{"formula": "C6H10", "sg": "P-1", "xc": "r2SCAN+rVV10", "pressure coefficient of the band gap dE_g/dP [meV/GPa]": -65.5, "calculated dE_g/d ln V [eV]": 0.68, "calculated derivative of the smallest direct gap with respect to ln V [eV]": 1.13, "B [GPa]": 10.4}
{"formula": "Ba2HfIrO6", "sg": "R-3m", "xc": "r²SCAN", "(ρλ)_max (worst transport axis) [×10⁻¹⁶ Ω m²]": 108, "spin polarization P of the electric current [%]": -100}